Simulation summary

Q: What does ωB97X-D3(BJ) give for the reactant complex of the gas-phase protolysis WO(NH2)Cl3 + NH3 → WO(NH2)2Cl2 + HCl (singlet)?
A: The H-Cl distance (bond that the reaction forms) is 2.68 Å and the H-Cl Mayer bond order (bond that the reaction forms) is 0.02.

Task: estimate the ωB97X-D3(BJ) result for the transition state of the gas-phase silylation Mo((CH3)3CN)2Cl2 + SiH4 → Mo((CH3)3CN)2(SiH3)Cl + HCl (reaction path with spin multiplicity 1).
Answer: H-Cl distance (forming bond) 1.47 Å and H-Cl Mayer bond order (forming bond) 0.54